clean ruthenium (0001) surface, tricarbonyl(trimethylenemethane)ruthenium adsorbed on a full inhibitor layer of thiophene (bound by thiophene → C4H4S*; 2.5 per nm²), in-plane cell area 1.57 nm² by rev-vdW-DF2//r²SCAN+rVV10 (remark: not checked against measurements) -> molecular adsorption energy (negative if bound) -0.70 eV
a-SiO2 (4.1 Si-CH3/nm²), Mo(CO)6 adsorbed, in-plane cell area 1.45 nm² by HSE06-D3(BJ)//r²SCAN+rVV10 (remark: not checked against measurements; one patch of a glass that a learned potential made; the slab may have a lower form) -> molecular adsorption energy (negative if bound) -0.66 eV
a-Al2O3 (7.2 OH/nm²) bearing O-WCl4* from O-H* + WCl5 → O-WCl4* + HCl, H2 adsorbed, in-plane cell area 1.11 nm² by rev-vdW-DF2//r²SCAN+rVV10 (remark: not checked against measurements; one patch of a glass that a learned potential made; the precursor's own reaction is doubtful; the slab has a lower form) -> molecular adsorption energy (negative if bound) 0.05 eV
bare W(110), dicarbonyl(methylcyclopentadienyl)(nitrosyl)molybdenum adsorbed on a full inhibitor layer of (dimethylamino)trimethylsilane (bound by SiMe3(NMe2) → SiC5H14N* + ½ H2; 2.0 per nm²), less one molecule per cell,, 1.48 nm² cell by r²SCAN+rVV10 (remark: not checked against measurements) -> molecular adsorption energy (negative if bound) -6.23 eV